Mg6AlSn [P-6m2]
functional: r²SCAN
remark: doubtful
energy of mixing from Mg3Sn and Mg3Al in the P63/mmc structure: 1.884 meV/atom